{"formula": "dried amorphous SiO2, with strained, exposed Si and 1.4 free OH per nm²", "case": "C atom (in C6H18MoN3; bonded to 3 H and N; one of 6 alike) of reacted Mo(NMe2)4 (split into C6H18MoN3 (on O) and C2H6N (on Si)), coverage 0.69 per nm²", "xc": "r2SCAN ΔSCF on r2SCAN+rVV10 geometries", "remark": "not checked against measurements; one small patch, and a learned potential made the glass; the surface is metastable, as it has a lower form; other products may be lower", "core-level C 1s binding-energy shift (relative to C bonded to 3 H and N in gaseous Mo(NMe2)4) [eV]": -0.07, "initial-state part of the C 1s shift (relative to C bonded to 3 H and N in gaseous Mo(NMe2)4) [eV]": 0.54, "final-state (screening) part of the C 1s shift (relative to C bonded to 3 H and N in gaseous Mo(NMe2)4) [eV]": -0.61}
{"formula": "hydroxyl-covered m-HfO2(-111) with terminal OH at 2.3/nm², bridging OH at 2.3/nm² and H2O at 2.3/nm²", "case": "C atom (in CHO2; bonded to H and 2 O) of reacted HCOOH (split into CHO2 (on Hf) and H (on O)), coverage 0.76 × 10¹⁴ cm⁻²", "xc": "r2SCAN ΔSCF on r2SCAN+rVV10 geometries", "remark": "not checked against measurements; other products may be lower; less sure, as electrons probably drifted into a level that the hole pulls down", "C 1s core-level shift relative to C bonded to H and 2 O in gas-phase HCOOH [eV]": -2.21, "final-state (screening) part of the C 1s shift (relative to C bonded to H and 2 O in gaseous HCOOH) [eV]": -2.01}
{"formula": "Ru(0001)-(2×2) with 0.25 ML of O in hcp sites", "case": "C atom (bonded to H, O and C, and to Ru of the surface) of intact adsorbed benzaldehyde, coverage 0.99 × 10¹⁴ cm⁻²", "xc": "RPBE ΔSCF on r2SCAN+rVV10 geometries", "remark": "not checked against measurements; a bond of the surface opens", "core-level C 1s binding-energy shift (relative to C bonded to H, O and C in gaseous benzaldehyde, after adding the adsorbate-free surface's work function) [eV]": -2.61}